{"formula": "Ir(CH2CHCH2)3* → Ir(CH2CHCH2)2* + CH2CHCH2* on Ir(111) with 1.9 CH2CHCH2/nm² preadsorbed", "case": "1.61 nm² cell", "xc": "optB88-vdW//rev-vdW-DF2", "remark": "the same calculation in rev-vdW-DF2 missed its lab check on clean surfaces' barriers", "activation energy from the adsorbed reactant [eV]": 0.56}
{"formula": "gaseous GaH2(OSiMe3)", "case": "name: dihydrido(trimethylsiloxo)gallium", "xc": "G0W0@ωB97X-D3(BJ)//ωB97X-D3(BJ)", "binding energy of occupied level 1, counted from the highest, with levels of like energy grouped [eV]": 10.3}
{"formula": "water attack on the Ge-H bond of the Ge(GeH3)3-H cluster (model for Ge), aided by H3PO4, in aqueous solution", "case": "3 further explicit waters, etchant at 1 mol/L, direct path with no adduct", "xc": "r²SCAN-D4/SMD//B3LYP-D4", "remark": "this method missed its lab check; ωB97M-V's barriers for Ge and SiGe are far above those from measured etch rates", "largest free energy barrier at 25 °C measured from the reactants or any preceding minimum [kJ/mol]": 142.9, "log10 of the per-bond transition state theory rate in s⁻¹ at 25 °C in 1 M etchant": -12.2}
{"formula": "NiI* on Al-terminated Ni2Al3(10-11)", "xc": "rev-vdW-DF2", "remark": "this method missed its lab check", "formation energy referenced to solid Ni and gas-phase HI and H2 [eV]": -2.54}
{"formula": "polar Pca2₁ phase of ZrO2 with 6.25 cat.% Y and 6.25 cat.% Nb", "case": "clamped to the polar phase's (001) plane at +2% biaxial strain, in its own lowest orientation, one quasi-random Zr28Y2Nb2O64 cell", "xc": "HSE06 on r²SCAN+rVV10 geometries", "remark": "not checked against measurements", "energy referenced to the polar Pca21 film [meV per formula unit]": -11.6}
{"formula": "a-In–Ga–Zn–O with cation ratio In:Ga:Zn = 5:1:6", "case": "O atom (of those within 4 Å) whose 1s level changes most at an O vacancy (charge 0)", "xc": "r²SCAN ΔSCF", "remark": "not checked against measurements; a learned potential made the glass; some sites may ionize in a larger cell; some sites include a lasting rearrangement of the glass", "O 1s core-level shift (CLS) averaged over 26 sites and referenced to the mean O binding energy in the defect-free film [eV]": 0.14, "Eb(O 1s, lowest of 26 sites) − Eb(O 1s, defect-free film mean) [eV]": -1.26, "XPS binding-energy shift of O 1s from the oxygen average in the defect-free film (highest value among 26 sites) [eV]": 0.87, "O 1s ΔBE spread (1σ over 26 sites) [eV]": 0.45, "O 1s core-level binding energy shift relative to the O average in the defect-free film, averaged over the 3 sites bonded to 1 Ga and 3 Zn [eV]": 0.45, "mean O 1s binding energy of the 3 sites bound to 2 In, 1 Ga and 1 Zn minus that of all O atoms in the defect-free film [eV]": 0.37}
{"formula": "cubic Cu", "sg": "Fm-3m", "case": "pair of substitutional germanium (replacing copper) and interstitial oxygen atoms, 108-site supercell, 4.02 Å apart, sharing 1 host neighbour, O beside 6 Cu", "xc": "r²SCAN", "shortest O-Cu interatomic distance [Å]": 1.96}
{"formula": "hexagonal GeO2", "case": "Y substitutional on Ge (Y_Ge), charge -1, atom: Ge with 4 O at 1.70 to 1.78 Å, 3.4 Å from the defect", "xc": "PBEsol ΔSCF on r²SCAN geometries", "remark": "such values missed their lab check", "binding-energy shift of the Ge 2p photoemission peak from its position in the defect-free material [eV]": -1.06}
{"formula": "an O vacancy with added N near the interface of amorphous HfO2 on amorphous In2O3", "case": "0.0 Å into the amorphous HfO2 from interface 1", "xc": "r²SCAN", "remark": "one site in one model; the defect moves or rebonds away from this site; includes a wider rearrangement of the stack; the same calculation in HSE06 missed its lab check", "(+4/+3) charge transition level above the a-In2O3 VBM [eV]": 0.92}
{"formula": "SiH(NMe2)3 adsorbed on hydroxylated rutile SnO2(110), with 4.7 terminal OH and 4.7 bridging OH per nm²", "case": "coverage 0.78 per nm², intact", "xc": "r²SCAN+rVV10", "remark": "at best metastable, as a reacted form is lower in r2SCAN+rVV10", "surface distortion energy [eV]": 0.21, "distortion energy of the adsorbate, E_dist,ads [eV]": 0.22, "interaction energy between the deformed adsorbate and the deformed surface [eV]": -1.23, "nonlocal dispersion component of E_ads [eV]": -0.57}
{"formula": "α-cristobalite SiO2(101) with 4.9 single silanols per nm²", "case": "reaction O-GaMe2* + AcOH → O-GaMe(OAc)* + CH4 (co-reactant's ligand exchange; following O-H* + GaMe3 → O-GaMe2* + CH4; the grafted Ga is bonded to one O and one OH of the surface), 1.63 nm² cell", "xc": "transition-state theory on RPBE//r²SCAN+rVV10", "remark": "r2SCAN+rVV10 missed its lab check on barriers", "log10 of the rate constant (s⁻¹) for reaction from the adsorbed state at 300 °C": 6.4, "log10 of the rate constant (s⁻¹) for reaction from the adsorbed state at 400 °C": 7.3}
{"formula": "cubic GaAs", "case": "Cu substitutional on Ga (Cu_Ga), net spin 1 μB at charge -1 and 0 μB at charge -2", "xc": "DD-r²SCAN", "remark": "such values missed their lab check", "structural relaxation energy of the q = -1 state from the atomic positions of the q = -2 state [eV]": 0.08, "HR factor, q = -1, starting at the q = -2 geometry": 5.5, "effective mode energy in charge state -1, one-dimensional -1/-2 configuration coordinate [meV]": 14, "structural relaxation energy of the q = -2 state from the atomic positions of the q = -1 state [eV]": 0.09, "HR factor, q = -2, starting at the q = -1 geometry": 5.8, "effective mode energy in charge state -2, one-dimensional -1/-2 configuration coordinate [meV]": 15}
{"formula": "amorphous In-Ga-Zn oxide (In:Ga:Zn = 1:3:6)", "case": "O atom (bonded to 2 Ga and 1 Zn; 2.72 Å from the defect) at an O vacancy holding one H (charge -1; as H on metal; the missing O was bonded to 1 Ga and 3 Zn; nearest metals Ga at 1.8 Å, Zn at 2.0 Å, Zn at 2.0 Å, Zn at 2.6 Å and In at 3.3 Å)", "xc": "r²SCAN", "remark": "such values missed their lab check; a learned potential made the glass; it may ionize in a larger cell; metals trap two of the electrons, and in HSE06 such forms are almost never as stable as charge +1", "C_Q (e²qQ/h) of ¹⁷O [MHz]": 4.35, "asymmetry parameter η of the electric field gradient tensor": 0.46}
{"formula": "amorphous In-Ga oxide (In:Ga = 1:2)", "case": "O atom (bonded to 3 Ga at 1.83 to 1.87 Å), defect-free, quenched sample 7", "xc": "LAK on r²SCAN geometries", "remark": "such values missed their lab check; a learned potential made the glass", "C_Q (e²qQ/h) of ¹⁷O [MHz]": 5.07}
{"formula": "an N vacancy with added 2 F near the interface of SiO2 on the polar faces of GaN", "case": "1.3 Å into the GaN from interface 1, the Ga face, (0001), of GaN against SiO2", "xc": "HISS", "remark": "one site in one model; the defect moves or rebonds away from this site; includes a wider rearrangement of the stack; not checked against measurements", "Eb relative to 2 free F atoms (positive if bound), at fixed charge q = 0 [eV]": 8.92, "Eb relative to 2 free F atoms (positive if bound), at fixed charge q = -1 [eV]": 9.55, "binding energy relative to 2 free F atoms (positive if bound), Fermi level at the CBM of GaN [eV]": 9.55}
{"formula": "dissociation of adsorbed SiH3N(CH3)2 into adsorbed SiH2N(CH3)2 and H on W-covered, Si-terminated tetragonal WSi2(112) (18.5 W nm⁻²)", "case": "1.24 nm² cell", "xc": "rev-vdW-DF2", "remark": "this method missed its lab check on clean surfaces' barriers; the saddle has no imaginary mode on a rigid slab; the layer is metastable", "ETS − E(gas-phase reactant) [eV]": -3.76}
{"formula": "a-In–Ga–Zn–O with cation ratio In:Ga:Zn = 2:1:3", "case": "O atom (bonded to 4 Zn; 2.61 Å from the defect) at an O vacancy holding one H (charge -1; as H on metal; the missing O was bonded to 1 In and 3 Zn; nearest metals In at 1.6 Å, Zn at 2.0 Å, Zn at 2.0 Å, Zn at 2.2 Å and Zn at 3.1 Å)", "xc": "HSE06 on r²SCAN geometries", "remark": "such values missed their lab check; a learned potential made the glass; it may ionize in a larger cell; metals trap two of the electrons, and in HSE06 such forms are almost never as stable as charge +1", "C_Q (e²qQ/h) of ¹⁷O [MHz]": 1.87}
{"formula": "H/Si(100)-(2×1) with one H at each end of every dimer", "case": "reaction Si-H* + Si(OEt)4 → Si-OEt* + SiH(OEt)3 (ligand's swap with surface hydrogen), 1.18 nm² cell", "xc": "r²SCAN+rVV10", "Si–O interatomic distance for the new bond in the product structure [Å]": 1.65}
{"formula": "trigonal Ta2C", "sg": "P-3m1", "case": "O_i migration", "xc": "r²SCAN+rVV10 on rescaled r²SCAN geometries", "remark": "not checked against measurements", "activation energy for migration in the (001) plane neglecting zero-point energy [eV]": 1.84, "activation energy for migration in the (001) plane including r2SCAN zero-point energy [eV]": 1.80}
{"formula": "bare Ta(110)", "case": "ordered monolayer of the phosphonic acid C10H6F17O3P (R-PO(OH)2 → RPO3* + H2, R = 1H,1H,2H,2H-perfluorodecyl), 2.61 molecules per nm², 1 per cell", "xc": "r²SCAN+rVV10 on rev-vdW-DF2 geometries", "remark": "this kind of calculation missed its lab check; such changes were mostly too negative", "WF shift vs. uncoated substrate [eV]": -1.57}
{"formula": "atomic O on the Si-terminated ZrSi2(021) surface", "case": "axes c < a < b, the most weakly bound atom of an adsorbed layer of 9.8 O atoms/nm² (6 per cell), with the others left on the surface, most stable site", "xc": "rev-vdW-DF2", "O vibrational frequency (lowest of three modes, frozen lattice) [cm-1]": 251, "second lowest of the three O normal-mode frequencies in a rigid host [cm-1]": 491, "O vib. freq. (fixed host, max. of 3 modes) [cm-1]": 514}
{"formula": "heavily H-doped α-Ga2O3 (R-3c), [H] = 6.5×10²⁰ cm⁻³ (1.04% of O sites)", "case": "periodic array of neutral dopants, at the undoped r2SCAN lattice, no spin-orbit coupling", "xc": "TASK on r²SCAN geometries", "remark": "not checked against measurements", "no. of mobile electrons per dopant atom": 1}
{"formula": "polar orthorhombic (Pca21) HfO2 with Ti on 6.25% of the cation sites", "case": "clamped to the polar phase's (001) plane at +2% biaxial strain, in its own lowest orientation, one quasi-random Hf30Ti2O64 cell", "xc": "r²SCAN+rVV10", "remark": "not checked against measurements", "energy referenced to the polar Pca21 film [meV per formula unit]": -13.0}
{"formula": "the reaction CO2* → CO* + O* on Al/Ru-terminated RuAl(110)", "xc": "RPBE//rev-vdW-DF2", "remark": "not checked against measurements", "ΔrE for separately adsorbed species [eV]": -1.61}
{"formula": "aqueous [ReO3(C6H5O2)(H2O)] complex", "case": "distorted octahedral, singlet, ligand bound by 1 phenolic O and 1 phenolic OH, protonated at coordinated phenolic O; ligand, in any protonation state: catecholate", "xc": "ωB97M-V/SMD//B3LYP-D4 with no outer waters", "energy of the highest occupied molecular orbital [eV]": -8.576, "lowest unoccupied molecular orbital (LUMO) energy (state may be diffuse) [eV]": -0.497, "solvation energy ΔE_solv in implicit solvent [kJ/mol]": -119.8, "molecular dipole moment [D]": 12.02}
{"formula": "diffusion of the pair of substitutional Sn and a vacancy on Si sites along the (114)[1-10] symmetric tilt grain boundary in C11b MoSi2", "xc": "RPBE", "remark": "not checked against measurements; may be too low, as the bulk's cell is small", "ΔE_seg (reference: same defect in bulk MoSi2, negative = segregation favored) [eV]": -3.68}
{"formula": "a free-standing (011) film of 8 cation layers cut from polar orthorhombic (Pca21) ZrO2", "case": "polar axis c, with 1 × (O replaced by NH) on each face per 38 Å² cell", "xc": "PBEsol on r²SCAN+rVV10 geometries", "remark": "not checked against measurements; includes the effect of the field from its faces' net charge; the bare film is only metastable; it may have no barrier to the lower form; only metastable", "ΔE_rxn of the bare slab with NH3, evolving H2O, per O exchanged for NH (negative if exothermic) [eV]": 1.001}
{"formula": "amorphous As2Se3", "case": "one He atom", "xc": "r²SCAN+rVV10", "remark": "not checked against measurements; a learned potential made the glass; in some cells a lower path may be missing, or the top is approximate, as no saddle converged", "median of ETS − E_gas for permeation over 5 cells (TS: highest point of the easiest path through the glass, gas: free-gas reference state) [eV]": 0.48, "permeation barrier height ΔE‡ + ΔZPE (highest point of the easiest path through the glass minus the free gas, median of 5 cells) [eV]": 0.53, "diffusion energy barrier ΔE_diff (top of the easiest pathway through the glass, with the lowest-energy site as zero), median value for 5 cells [eV]": 0.44, "ZPE-corrected diffusion barrier (highest point on the lowest-barrier path through the glass, relative to the most stable site, median of 5 cells) [eV]": 0.46}
{"formula": "bare Rh(111)", "case": "C atom (bonded to H, 2 C and Pt) of intact adsorbed Pt(MeCp)Me3, coverage 1.01 per nm²", "xc": "PBEsol ΔSCF on r²SCAN+rVV10 geometries", "remark": "not checked against measurements; partly dissociated, with a bond stretched by over 18%", "core-level C 1s binding-energy shift (relative to C bonded to H, 2 C and Pt in gaseous Pt(MeCp)Me3, 1.43, 1.43 and 2.33 Å from its heavy neighbours, after adding the adsorbate-free surface's work function) [eV]": -1.21}
{"formula": "romarchite (SnO)", "case": "Ce substitutional on Sn (Ce_Sn)", "xc": "r²SCAN+rVV10", "unpaired electron number in the q = +1 state": 1, "Ce local moment for q = +1 (PAW sphere) [μ_B]": 0.96}
{"formula": "fluorine-doped Ga2O3 in the α (R-3c) phase (F on 2.08% of O sites, 1.3×10²¹ F atoms per cm³)", "case": "periodic array of neutral dopants, at the undoped r2SCAN lattice", "xc": "r²SCAN", "remark": "the same calculation in HSE06 missed its lab check", "SOC-induced change in the optical effective mass (undoped host, rigid-band approximation, same electron concentration) [%]": 0.0}
{"formula": "alpha-Ga2O3", "sg": "R-3c", "case": "C substitutional on O (C_O)", "xc": "r²SCAN with HSE06 band edges", "remark": "a further charge may be stable", "highest thermodynamically stable charge state [e]": 6}